{"formula": "NbFe2Pt3", "sg": "P4/mmm", "xc": "r2SCAN + spin-orbit coupling", "MAE/V [MJ/m³]": 3.89, "magnetocrystalline anisotropy energy [meV per magnetic atom]": 1.1}
{"formula": "CuCrZrS4", "sg": "Cm", "xc": "r2SCAN + spin-orbit coupling", "MAE/V [MJ/m³]": 0.042, "magnetocrystalline anisotropy energy [meV per magnetic atom]": 0.036}